Relaxed structures from a DFT study of an adatom of Si on free-standing monolayer 1T-PtSe2

They can include metastable forms and reference structures, such as a clean host or a free molecule. Learned potentials proposed many of the starting structures, and made any amorphous part.

A slab (Pt25Se50Si), relaxed in HSE06:
76
Lattice="18.4601 0 0 -9.23 15.9869 0 0 0 19" pbc="T T F"
Se 2.056 1.166 7.465
Se 11.023 4.301 7.518
Se 9.242 1.036 7.628
Se 5.599 1.055 7.605
Se 12.818 1.083 7.551
Se 16.59 1.129 7.624
Se 7.363 4.277 7.576
Se 14.808 4.295 7.592
Se 9.191 7.481 7.581
Se 12.931 7.489 7.591
Se -3.666 10.659 7.646
Se -0.013 4.223 7.699
Se 3.683 4.256 7.652
Se -1.817 7.468 7.654
Se 1.837 7.455 7.696
Se 5.506 7.47 7.657
Se 0.036 10.66 7.702
Se 11.069 10.683 7.677
Se -5.544 13.835 7.652
Se -1.803 13.848 7.67
Se 3.708 10.701 7.78
Se 7.364 10.757 7.787
Se 1.923 13.839 7.757
Se 9.135 13.827 7.877
Se 5.679 13.86 7.995
Pt 0.091 0.088 8.84
Pt 12.875 3.244 8.834
Pt 3.738 0.004 8.898
Pt 1.904 3.181 8.881
Pt 5.553 3.197 8.9
Pt 9.221 3.208 8.87
Pt -3.697 6.413 8.915
Pt 7.376 6.394 8.911
Pt 11.06 6.413 8.859
Pt -5.526 9.598 8.936
Pt 11.084 0.013 8.981
Pt 14.764 0.125 9.023
Pt 16.55 3.209 9.009
Pt -0.01 6.375 8.983
Pt 3.682 6.36 8.968
Pt -1.832 9.593 8.968
Pt 1.854 9.584 9.023
Pt 5.53 9.575 9.037
Pt 9.243 9.579 8.968
Pt -7.37 12.789 9.022
Pt -3.672 12.787 8.95
Pt 0.027 12.789 9.005
Pt -1.822 15.984 8.954
Pt 3.731 12.803 9.138
Pt 7.426 12.692 9.358
Se 3.706 2.118 10.21
Se 7.393 2.153 10.205
Se 11.068 2.195 10.177
Se 14.627 2.273 10.235
Se 5.556 5.308 10.243
Se 9.236 5.335 10.171
Se 12.887 5.354 10.167
Se -3.696 8.523 10.239
Se 11.094 8.498 10.218
Se -7.365 15.001 10.202
Si 7.496 15.783 10.218
Se 1.817 5.261 10.285
Se -1.887 5.354 10.276
Se -0.009 8.507 10.29
Se 3.689 8.465 10.303
Se 7.409 8.482 10.27
Se -5.497 11.716 10.263
Se -1.843 11.724 10.272
Se 1.834 11.708 10.348
Se -3.681 14.916 10.255
Se 0.009 14.929 10.301
Se 3.711 15.014 10.347
Se 9.374 11.591 10.414
Se 5.494 11.602 10.477
Se -0.561 1.836 10.655
Se 7.579 14.033 11.535

A slab (Pt25Se50Si, charge -2), relaxed in HSE06:
76
Lattice="18.4601 0 0 -9.23 15.9869 0 0 0 19" pbc="T T F"
Se 4.098 4.517 7.343
Se 5.56 1.045 7.635
Se 1.949 1.145 7.587
Se 12.787 1.078 7.624
Se 7.42 4.285 7.595
Se 11.031 4.301 7.596
Se 9.226 7.492 7.649
Se 9.225 1.038 7.679
Se 16.54 1.078 7.719
Se 14.783 4.275 7.681
Se -1.853 7.454 7.707
Se 1.826 7.455 7.7
Se 5.558 7.517 7.662
Se 12.931 7.477 7.686
Se -3.696 10.645 7.714
Se 0.003 10.649 7.73
Se -5.584 13.814 7.729
Se -1.841 13.834 7.706
Se -0.048 4.174 7.784
Se 3.708 10.691 7.827
Se 11.067 10.669 7.776
Se 1.898 13.825 7.796
Se 7.373 10.756 7.876
Se 9.101 13.758 7.97
Se 5.661 13.825 8.086
Pt 0.013 0.017 8.939
Pt 1.866 3.198 8.931
Pt 5.571 3.217 8.869
Pt 9.223 3.2 8.932
Pt 12.858 3.222 8.928
Pt 3.719 6.398 8.924
Pt 7.386 6.395 8.934
Pt 11.064 6.401 8.947
Pt 3.701 0.014 8.953
Pt -0.003 6.357 9.004
Pt 14.762 6.391 9
Pt -5.532 9.585 9.03
Pt -1.847 9.579 9.019
Pt 1.837 9.572 9.043
Pt -3.696 12.782 9.011
Pt -0.002 12.777 9.039
Pt -1.854 15.981 8.982
Pt 1.82 15.982 9.036
Pt 14.72 0.088 9.111
Pt 16.522 3.172 9.084
Pt 5.528 9.577 9.096
Pt 9.241 9.57 9.059
Pt 11.071 12.775 9.121
Pt 3.697 12.782 9.198
Pt 7.391 12.656 9.468
Se 3.712 2.188 10.153
Se 1.892 5.272 10.209
Se 5.545 5.311 10.199
Se 9.222 5.32 10.229
Se 7.375 2.134 10.251
Se 11.059 2.151 10.273
Se 14.6 2.227 10.339
Se -1.861 5.328 10.325
Se 12.885 5.329 10.263
Se -3.688 8.508 10.318
Se -0.009 8.497 10.317
Se 3.661 8.471 10.342
Se 7.388 8.467 10.328
Se 11.089 8.483 10.315
Se -1.855 11.716 10.32
Se -3.694 14.919 10.3
Se -0.027 14.912 10.339
Se -7.389 15 10.275
Si 7.435 15.769 10.344
Se -5.498 11.71 10.352
Se 1.794 11.691 10.386
Se 3.655 14.982 10.421
Se 9.353 11.574 10.522
Se 5.431 11.597 10.582
Se -0.561 1.79 10.672
Se 7.483 14.008 11.657

A slab (Pt25Se50Si, charge +2), relaxed in rev-vdW-DF2:
76
Lattice="18.5935 0 0 -9.2967 16.1024 0 0 0 19" pbc="T T F"
Se 7.426 4.287 7.435
Se 11.168 4.287 7.435
Se 9.297 7.528 7.435
Se 5.539 1.047 7.522
Se 13.055 1.048 7.521
Se 9.297 1.053 7.468
Se 3.677 4.273 7.52
Se 14.917 4.272 7.521
Se -1.842 7.513 7.522
Se 1.842 7.513 7.521
Se 5.561 7.524 7.467
Se 13.034 7.525 7.468
Se 0 10.735 7.532
Se -3.711 10.751 7.522
Se 3.712 10.751 7.522
Se 7.435 10.781 7.52
Se 11.159 10.782 7.522
Se -1.87 13.941 7.523
Se 1.87 13.941 7.522
Se 1.831 1.056 7.607
Se 16.764 1.056 7.608
Se 0 4.268 7.578
Se -5.6 13.968 7.58
Se 5.601 13.968 7.579
Se 9.297 13.989 7.608
Pt 7.439 0.003 8.82
Pt 11.155 0.003 8.82
Pt 5.588 3.226 8.803
Pt 9.297 3.221 8.765
Pt 13.006 3.226 8.803
Pt 3.723 6.44 8.819
Pt 7.439 6.44 8.765
Pt 11.155 6.44 8.765
Pt 14.872 6.44 8.819
Pt -1.86 9.661 8.85
Pt 1.86 9.661 8.849
Pt 5.581 9.658 8.819
Pt 9.297 9.65 8.803
Pt 13.014 9.658 8.82
Pt 0 12.882 8.85
Pt 3.734 0.024 8.91
Pt 14.86 0.024 8.909
Pt 1.888 3.221 8.908
Pt 16.707 3.221 8.909
Pt 0 6.44 8.871
Pt -3.719 12.882 8.872
Pt 3.719 12.882 8.871
Pt 7.451 12.857 8.909
Pt 11.143 12.857 8.91
Pt 0.001 0 8.971
Se 7.454 2.17 10.119
Se 11.141 2.17 10.119
Se 5.606 5.369 10.118
Se 9.297 5.367 10.084
Se 12.988 5.369 10.119
Se -3.738 8.576 10.147
Se 3.739 8.576 10.146
Se 7.45 8.563 10.118
Se 11.144 8.563 10.119
Se 0 15.052 10.147
Se 3.778 2.182 10.217
Se 14.816 2.181 10.218
Se -1.883 5.384 10.195
Se 1.884 5.384 10.194
Se 0 8.59 10.181
Se 9.297 11.739 10.217
Se -5.575 11.779 10.196
Se -1.857 11.807 10.181
Se 1.858 11.807 10.181
Se 5.576 11.778 10.195
Se -3.691 15.042 10.196
Se 3.692 15.042 10.195
Se 0.002 2.239 10.352
Se -7.359 14.984 10.355
Se 7.358 14.982 10.353
Si 0 0 11.565

A slab (Pt25Se50Si, charge +1, net moment 1 μB), relaxed in r2SCAN+rVV10:
76
Lattice="18.4222 0 0 -9.2111 15.9541 0 0 0 19" pbc="T T F"
Se 2.006 1.154 7.439
Se 12.814 1.073 7.509
Se 16.567 1.119 7.531
Se 7.335 4.265 7.539
Se 11.001 4.281 7.476
Se 14.774 4.288 7.529
Se 9.167 7.465 7.542
Se 12.903 7.469 7.544
Se 9.216 1.03 7.58
Se 5.561 1.056 7.554
Se -0.003 4.232 7.624
Se 3.654 4.252 7.621
Se -1.813 7.462 7.603
Se 1.836 7.457 7.646
Se 5.493 7.47 7.624
Se -3.661 10.636 7.605
Se 11.049 10.644 7.628
Se -5.542 13.796 7.597
Se -1.809 13.816 7.621
Se 0.036 10.645 7.659
Se 3.704 10.687 7.736
Se 1.922 13.812 7.705
Se 7.358 10.751 7.759
Se 9.135 13.766 7.774
Se 5.68 13.841 7.941
Pt 0.084 0.024 8.776
Pt 9.195 3.196 8.848
Pt 12.853 3.234 8.806
Pt 11.035 6.391 8.834
Pt 1.869 3.174 8.877
Pt 5.52 3.188 8.883
Pt 16.537 3.21 8.937
Pt -3.688 6.398 8.882
Pt -0.007 6.373 8.947
Pt 3.672 6.355 8.944
Pt 7.354 6.379 8.893
Pt 9.225 9.55 8.949
Pt -5.514 9.568 8.916
Pt -1.828 9.577 8.947
Pt -3.673 12.759 8.928
Pt -1.834 15.95 8.925
Pt -5.517 15.952 8.869
Pt 11.072 0.015 8.951
Pt 14.758 0.132 8.996
Pt 1.851 9.574 9.003
Pt 5.523 9.567 9.023
Pt 11.063 12.737 8.992
Pt 0.026 12.77 8.979
Pt 3.728 12.784 9.11
Pt 7.42 12.679 9.34
Se 3.679 2.103 10.224
Se 7.365 2.146 10.204
Se 11.046 2.19 10.176
Se 14.626 2.284 10.224
Se 5.535 5.293 10.245
Se 9.212 5.317 10.171
Se 12.863 5.336 10.158
Se -3.686 8.497 10.238
Se 11.071 8.466 10.217
Se -7.374 14.935 10.204
Se -3.696 14.894 10.24
Si 7.48 15.764 10.239
Se -1.876 5.333 10.251
Se 1.807 5.252 10.277
Se -0.008 8.491 10.288
Se 3.683 8.454 10.305
Se 7.394 8.462 10.278
Se -5.491 11.682 10.266
Se -1.841 11.707 10.271
Se 1.835 11.698 10.347
Se 0.006 14.913 10.286
Se 3.719 14.993 10.344
Se 9.355 11.553 10.422
Se -0.436 1.868 10.54
Se 5.488 11.594 10.475
Se 7.587 14.036 11.56

A slab (Pt25Se50Si, charge +1, net moment 1 μB), relaxed in rev-vdW-DF2:
76
Lattice="18.5935 0 0 -9.2967 16.1024 0 0 0 19" pbc="T T F"
Se 1.97 1.121 7.399
Se 12.918 1.121 7.393
Se 16.741 1.127 7.423
Se 0.018 4.339 7.418
Se 3.749 4.316 7.426
Se 7.442 4.292 7.431
Se 11.137 4.316 7.421
Se 14.87 4.339 7.415
Se 5.592 7.531 7.438
Se 9.293 7.531 7.436
Se 5.59 1.055 7.485
Se 9.294 1.054 7.482
Se -1.853 7.561 7.466
Se 1.868 7.559 7.465
Se 13.019 7.56 7.462
Se -3.717 10.765 7.52
Se 0.01 10.764 7.519
Se -1.855 13.958 7.528
Se 3.725 10.781 7.557
Se 7.442 10.845 7.602
Se 11.162 10.782 7.557
Se 1.913 13.949 7.56
Se -5.621 13.951 7.564
Se 5.68 13.903 7.714
Se 9.209 13.904 7.715
Pt 1.879 3.25 8.745
Pt 13.008 3.25 8.74
Pt -1.854 3.276 8.743
Pt 3.711 0.018 8.837
Pt 7.443 0.004 8.84
Pt 11.175 0.018 8.831
Pt 0.011 0.072 8.817
Pt 14.874 0.072 8.814
Pt 5.587 3.224 8.773
Pt 9.3 3.223 8.769
Pt 7.443 6.435 8.763
Pt -3.716 6.47 8.773
Pt 0.009 6.47 8.775
Pt 3.729 6.451 8.766
Pt 11.158 6.451 8.762
Pt 5.573 9.645 8.838
Pt 9.314 9.644 8.837
Pt -5.569 9.677 8.841
Pt -1.853 9.684 8.83
Pt 1.862 9.677 8.841
Pt -3.719 12.898 8.86
Pt 0.012 12.898 8.858
Pt 3.737 12.886 8.95
Pt 11.15 12.886 8.954
Pt 7.444 12.774 9.219
Si 7.441 15.27 9.852
Se 0.011 2.228 10.091
Se 3.716 2.187 10.113
Se 7.444 2.171 10.123
Se 11.171 2.186 10.108
Se 14.873 2.229 10.088
Se -1.854 5.393 10.089
Se 1.869 5.381 10.088
Se 5.585 5.369 10.09
Se 9.303 5.368 10.087
Se 13.017 5.381 10.084
Se 7.443 8.544 10.131
Se -3.71 8.587 10.141
Se 0.002 8.588 10.142
Se 3.723 8.56 10.134
Se 11.164 8.558 10.131
Se -5.551 11.806 10.208
Se -1.853 11.825 10.171
Se 1.845 11.808 10.206
Se -7.459 15.102 10.205
Se -3.724 15.052 10.182
Se 0.018 15.052 10.179
Se 3.75 15.102 10.2
Se 5.484 11.659 10.331
Se 9.402 11.656 10.332
Se 7.452 13.995 11.607

A slab (Pt25Se50Si), relaxed in rev-vdW-DF2:
76
Lattice="18.5935 0 0 -9.2967 16.1024 0 0 0 19" pbc="T T F"
Se 2.068 1.164 7.434
Se 12.923 1.086 7.538
Se 11.099 4.336 7.499
Se 9.312 1.046 7.613
Se 5.639 1.064 7.584
Se 16.709 1.156 7.585
Se 3.712 4.288 7.63
Se 7.412 4.311 7.562
Se 14.909 4.336 7.567
Se -1.833 7.528 7.633
Se 5.543 7.53 7.644
Se 9.252 7.538 7.565
Se 13.018 7.549 7.572
Se -3.695 10.74 7.627
Se -5.583 13.936 7.628
Se -0.016 4.255 7.672
Se 1.848 7.511 7.674
Se 0.035 10.742 7.683
Se 11.144 10.764 7.661
Se 1.94 13.945 7.741
Se -1.815 13.951 7.651
Se 3.735 10.784 7.765
Se 7.414 10.842 7.774
Se 9.199 13.932 7.856
Se 5.724 13.968 7.975
Pt 0.093 0.098 8.821
Pt 12.97 3.271 8.836
Pt 3.763 0.004 8.898
Pt 1.901 3.194 8.878
Pt 5.584 3.219 8.906
Pt 9.286 3.233 8.878
Pt 7.422 6.442 8.921
Pt -3.727 6.466 8.916
Pt 11.136 6.463 8.865
Pt -5.569 9.673 8.942
Pt 7.463 0 8.958
Pt 11.171 0.016 8.991
Pt 14.883 0.134 9.029
Pt 16.671 3.246 9.003
Pt -0.012 6.424 8.982
Pt 3.701 6.401 8.971
Pt 5.567 9.648 9.048
Pt -1.846 9.666 8.972
Pt 1.867 9.656 9.027
Pt 9.306 9.651 8.976
Pt -7.426 12.887 9.025
Pt -3.698 12.883 8.953
Pt 0.029 12.886 9.009
Pt 3.762 12.902 9.146
Pt 7.481 12.792 9.364
Se 3.722 2.129 10.236
Se 7.444 2.169 10.235
Se 11.15 2.215 10.207
Se 9.299 5.376 10.201
Se 12.978 5.396 10.191
Se 11.172 8.562 10.247
Se -7.424 15.119 10.223
Si 7.564 15.906 10.235
Se 14.734 2.299 10.264
Se 1.82 5.289 10.306
Se 5.587 5.345 10.273
Se -1.903 5.4 10.3
Se 3.711 8.526 10.331
Se 7.459 8.547 10.302
Se -3.725 8.589 10.265
Se -0.01 8.57 10.314
Se -5.539 11.808 10.289
Se -1.855 11.814 10.298
Se -3.71 15.028 10.281
Se 0.013 15.042 10.329
Se 9.447 11.681 10.448
Se 1.85 11.798 10.376
Se 3.75 15.13 10.379
Se 5.532 11.695 10.512
Se -0.529 1.884 10.655
Se 7.662 14.135 11.566

A slab (Pt25Se50Si, charge -1, net moment 1 μB), relaxed in rev-vdW-DF2:
76
Lattice="18.5935 0 0 -9.2967 16.1024 0 0 0 19" pbc="T T F"
Se 2.003 1.162 7.446
Se 5.607 1.06 7.545
Se 12.901 1.082 7.506
Se 7.437 4.312 7.509
Se 11.102 4.33 7.471
Se 14.896 4.321 7.544
Se 3.839 4.38 7.465
Se 9.266 7.534 7.527
Se 13.019 7.538 7.549
Se 9.297 1.046 7.572
Se 16.675 1.118 7.566
Se -0.028 4.234 7.648
Se -1.85 7.518 7.594
Se 1.842 7.514 7.614
Se 5.572 7.549 7.574
Se -3.711 10.733 7.593
Se 0.016 10.737 7.63
Se 11.145 10.752 7.635
Se -5.609 13.93 7.603
Se -1.84 13.947 7.605
Se 3.729 10.778 7.717
Se 7.418 10.833 7.733
Se 1.921 13.937 7.693
Se 9.179 13.881 7.817
Se 5.707 13.944 7.946
Pt 0.036 0.04 8.807
Pt 1.915 3.234 8.828
Pt 5.585 3.227 8.841
Pt 9.284 3.227 8.842
Pt 12.96 3.257 8.816
Pt 11.138 6.453 8.838
Pt 3.734 0.005 8.872
Pt -0.011 6.417 8.93
Pt 3.716 6.428 8.896
Pt 7.428 6.441 8.867
Pt 14.865 6.45 8.891
Pt 9.303 9.642 8.942
Pt -5.574 9.662 8.917
Pt -1.857 9.658 8.93
Pt -3.716 12.88 8.916
Pt -1.857 16.101 8.91
Pt 11.147 0.006 8.951
Pt 14.853 0.106 9.004
Pt 16.659 3.219 8.967
Pt 5.565 9.648 8.999
Pt 1.854 9.653 8.972
Pt 0.008 12.88 8.96
Pt 11.154 12.873 9.002
Pt 3.739 12.89 9.105
Pt 7.458 12.762 9.338
Se 3.725 2.162 10.162
Se 7.432 2.162 10.193
Se 11.137 2.194 10.185
Se 14.725 2.269 10.246
Se 1.86 5.313 10.217
Se 5.584 5.353 10.195
Se 9.294 5.367 10.164
Se 12.977 5.38 10.17
Se -3.723 8.579 10.237
Se 11.167 8.552 10.222
Se -3.723 15.026 10.24
Se -7.448 15.105 10.194
Si 7.52 15.882 10.231
Se -1.89 5.38 10.255
Se 3.699 8.535 10.283
Se 7.448 8.543 10.257
Se -0.014 8.567 10.263
Se -5.544 11.799 10.264
Se -1.868 11.808 10.255
Se 1.825 11.79 10.328
Se -0.011 15.032 10.283
Se 3.714 15.11 10.346
Se 9.43 11.666 10.424
Se 5.497 11.683 10.487
Se -0.524 1.846 10.577
Se 7.592 14.102 11.554

A slab (Pt25Se50Si, charge -2), relaxed in r2SCAN+rVV10:
76
Lattice="18.4222 0 0 -9.2111 15.9541 0 0 0 19" pbc="T T F"
Se 1.972 1.108 7.499
Se 12.733 1.107 7.499
Se 3.745 4.284 7.515
Se 10.957 4.285 7.513
Se 5.522 1.029 7.62
Se 9.183 1.029 7.62
Se 16.563 1.059 7.605
Se 7.353 4.237 7.564
Se -0.008 4.255 7.557
Se 14.712 4.255 7.559
Se 5.526 7.433 7.567
Se 9.179 7.431 7.567
Se -1.859 7.463 7.569
Se 1.835 7.46 7.584
Se 12.869 7.46 7.583
Se -3.711 10.646 7.622
Se -0.007 10.645 7.623
Se -1.859 13.822 7.646
Se 3.684 10.663 7.697
Se 7.353 10.66 7.707
Se 11.02 10.662 7.696
Se -5.599 13.806 7.694
Se 1.881 13.807 7.694
Se 5.641 13.775 7.933
Se 9.063 13.774 7.933
Pt 1.853 3.211 8.863
Pt 5.511 3.179 8.9
Pt 9.194 3.179 8.9
Pt 12.852 3.211 8.865
Pt 16.563 3.215 8.89
Pt -0.015 6.384 8.887
Pt 3.67 6.369 8.891
Pt 7.352 6.357 8.899
Pt 11.034 6.369 8.891
Pt 14.719 6.384 8.887
Pt -1.859 9.572 8.927
Pt -0.021 0.051 8.979
Pt 14.725 0.052 8.979
Pt 5.5 9.534 8.978
Pt 9.204 9.534 8.978
Pt 1.824 9.566 8.954
Pt 12.88 9.566 8.954
Pt -3.709 12.758 8.97
Pt -0.009 12.758 8.97
Pt -1.859 15.944 8.966
Pt -5.545 15.951 8.965
Pt 1.828 15.951 8.965
Pt 3.688 12.752 9.09
Pt 11.017 12.751 9.09
Pt 7.352 12.581 9.331
Se 3.657 2.152 10.223
Se 11.044 2.152 10.222
Se -1.858 5.335 10.206
Se 1.822 5.314 10.207
Se 5.502 5.303 10.214
Se 9.202 5.303 10.215
Se 12.881 5.316 10.207
Se -3.691 8.49 10.244
Se -0.027 8.49 10.244
Se 7.351 2.13 10.254
Se -0.038 2.177 10.251
Se 14.743 2.175 10.254
Se 7.352 8.448 10.265
Se 3.647 8.457 10.268
Se 11.057 8.458 10.269
Se -5.506 11.67 10.323
Se -1.859 11.686 10.274
Se 1.789 11.671 10.323
Se -3.706 14.875 10.312
Se -0.011 14.876 10.312
Se -7.404 14.95 10.321
Se 3.687 14.95 10.321
Se 5.411 11.53 10.467
Se 9.294 11.531 10.468
Si 7.351 15.875 10.457
Se 7.353 13.917 11.501

A slab (Pt25Se50Si, charge -2), relaxed in rev-vdW-DF2:
76
Lattice="18.5935 0 0 -9.2967 16.1024 0 0 0 19" pbc="T T F"
Se 2.002 1.124 7.496
Se 12.873 1.124 7.496
Se 0.01 4.305 7.545
Se 3.792 4.327 7.507
Se 11.081 4.328 7.505
Se 14.864 4.305 7.546
Se 5.587 1.049 7.61
Se 9.288 1.048 7.61
Se 16.734 1.076 7.591
Se 7.439 4.284 7.553
Se -1.86 7.541 7.557
Se 1.868 7.539 7.571
Se 5.594 7.507 7.551
Se 9.281 7.505 7.552
Se 13.006 7.538 7.57
Se -3.728 10.754 7.611
Se 0.01 10.754 7.611
Se -1.859 13.96 7.635
Se 3.735 10.772 7.683
Se 7.438 10.766 7.685
Se 11.14 10.771 7.683
Se -5.633 13.945 7.684
Se 1.914 13.945 7.684
Se 5.709 13.912 7.919
Se 9.165 13.911 7.92
Pt 5.579 3.218 8.891
Pt 9.295 3.218 8.891
Pt -1.86 3.253 8.878
Pt 1.887 3.251 8.856
Pt 12.988 3.251 8.857
Pt 3.721 6.437 8.879
Pt 7.437 6.424 8.886
Pt 11.154 6.436 8.88
Pt -3.721 6.452 8.876
Pt 0.002 6.452 8.876
Pt -5.577 9.665 8.942
Pt -1.859 9.67 8.917
Pt 1.859 9.665 8.942
Pt 3.717 0.005 8.959
Pt 7.438 -0.001 8.957
Pt 11.159 0.005 8.959
Pt -0.005 0.058 8.97
Pt 14.879 0.058 8.97
Pt 5.569 9.632 8.962
Pt 9.306 9.631 8.962
Pt -3.726 12.886 8.96
Pt 0.007 12.886 8.961
Pt 3.738 12.879 9.08
Pt 11.137 12.878 9.08
Pt 7.437 12.704 9.316
Se -0.016 2.211 10.238
Se 3.708 2.181 10.218
Se 7.436 2.159 10.246
Se 11.164 2.182 10.217
Se 14.893 2.21 10.241
Se -1.858 5.392 10.197
Se 1.856 5.374 10.199
Se 5.571 5.363 10.204
Se 9.304 5.363 10.205
Se 13.018 5.376 10.199
Se 7.437 8.537 10.25
Se -3.709 8.578 10.233
Se -0.01 8.578 10.234
Se 3.7 8.547 10.256
Se 11.175 8.547 10.256
Se -5.542 11.788 10.314
Se -1.859 11.804 10.265
Se 1.823 11.788 10.314
Se -3.724 15.023 10.305
Se 0.006 15.023 10.305
Se -7.458 15.097 10.314
Se 3.739 15.097 10.314
Se 5.479 11.648 10.458
Se 9.397 11.649 10.458
Si 7.437 16.012 10.453
Se 7.439 14.028 11.504
